Computed values

r2SCAN molecular dynamics gives the recoil ejection of Cl from the surface of Si(111), with one H on each top Si atom, then modified (added HCl: 2.6 per nm²) (kick along the outward normal to the Cl atom, which has 1 Cl-Si bond to the surface and is outermost, 1.15 nm² cell at 0 K, one trajectory after a recoil of 3.997 eV) an outward normal displacement of Cl at t = 281.07 fs of 3.52 angstrom.